DFT results

| compound | space group | system | functional | remark | result |
|---|---|---|---|---|---|
| SnCd<sub>4</sub>Se<sub>5</sub> | I-4 | - | DFT (PBEsol) | - | lowest optical phonon frequency at Γ (imaginary shown as negative) 37.33 cm^-1 |
| Pb<sub>4</sub>SnS<sub>5</sub> | C2/m | - | PET-MAD-S 1.6 (machine-learned potential) | - | lowest optical phonon frequency at Γ (imaginary shown as negative) 26.42 cm^-1 |
| YTiInAl | P4mm | - | HSE06 hybrid DFT | not the ground state | lowest optical phonon frequency at Γ (imaginary shown as negative) 116.7 cm^-1 |
| TaW<sub>3</sub>Ni<sub>2</sub> | Fmm2 | - | DFT (PBEsol) | - | lowest optical phonon frequency at Γ (imaginary shown as negative) 74.85 cm^-1 |
| Ti<sub>4</sub>RhCu | P4/mmm | - | PET-OMat-S (machine-learned potential) | - | lowest optical phonon frequency at Γ (imaginary shown as negative) 105.2 cm^-1 |
| HgMg<sub>4</sub>S<sub>5</sub> | I-4m2 | - | DFT (PBEsol) | - | lowest optical phonon frequency at Γ (imaginary shown as negative) 34.17 cm^-1; ⟨ε<sub>∞</sub>⟩ 4.916; zero-frequency electronic refractive index (directional average) 2.217; Δn (n<sub>e</sub> − n<sub>o</sub>) -0.061 |
| GaAl<sub>4</sub>N<sub>2</sub>As<sub>3</sub> | R3m | (0001) biaxial strain, ε = +1.5% | DFT (PBEsol) | - | lowest optical phonon frequency at Γ (imaginary shown as negative) 46.99 cm^-1 |
| In2GaAs3 | Imm2 | - | r2SCAN meta-GGA | - | lowest optical phonon frequency at Γ (imaginary shown as negative) 55.67 cm^-1; lattice thermal conductivity at 300 K, averaged over x, y and z 17.17 W/(m K); orientation-averaged phonon thermal conductivity at 300 K for isotopically pure material 17.23 W/(m K) |
| Mg<sub>5</sub>ZnS<sub>3</sub>Se<sub>3</sub> | R3 | - | MACE-MPA-0 (machine-learned potential) | - | lowest optical phonon frequency at Γ (imaginary shown as negative) 67.60 cm^-1 |
| PtLiAgSb | F-43m | with the lattice vectors of PtPdAgSb | SevenNet-0 (machine-learned potential) | - | lowest optical phonon frequency at Γ (imaginary shown as negative) 91.73 cm^-1 |
| LiSbTe2 | P4mm | - | PET-OMat-S (machine-learned potential) | - | lowest optical phonon frequency at Γ (imaginary shown as negative) 19.82 cm^-1 |
| YGaO<sub>3</sub> | R32 | - | PET-MAD-S 1.6 (machine-learned potential) | - | lowest optical phonon frequency at Γ (imaginary shown as negative) 135.5 cm^-1 |